Computed values

SOGGA gives AlCo₃Ti₂ (space group Cmmm, no. 65) a magnetic moment of 0.31 μB/atom. SevenNet-0 (machine-learned potential) gives In2Tl2Al3P7 (space group R3m) a lowest optical phonon at the zone centre (negative if imaginary) of 28.45 cm⁻¹. MACE-MPA-0 (machine-learned potential) gives Cs₆O₂ClBr (space group Cmmm, no. 65) (fixed Rb₆O₂ClBr cell) a shear modulus (Hill average) of 10.36 GPa, a Young's modulus (Hill average) of 28.05 GPa, a Poisson's ratio (Hill average) of 0.353, a longitudinal speed of sound in a polycrystal of 3.114 km/s, a transverse speed of sound in a polycrystal of 1.483 km/s and an elastic Debye temperature of 154.4 K. BLYP predicts that SnPb₃Se₂Te₂ (space group P4/mmm, no. 123) (uniaxially strained by +1.5% along [110], zero transverse strain) has an energy relative to the unstrained cell of 2.147 meV/atom and a uniaxial stress, positive in tension of 1.225 GPa.